[PET-OMat-S (machine-learned potential)] RuAuSn4 (P4/mmm): V/N = 23.7 Å3/atom
[GAM] SrPd₂Sn₂ (#12): V/N = 25.7 Å3/atom